Simulation summary

Within DFT (PBEsol), VCo₃Al₂ in P4/mmm (+1.2% uniaxial strain along [001]) is found to have an a-axis length of 2.808 Å, a cell parameter along the c axis of 8.725 Å, a ρ of 6.800 g/cc, an average nearest-neighbor distance of 2.446 Å, a d_min(Co–first shell) of 2.443 Å and a d_max from Co to its first coordination shell of 2.940 Å.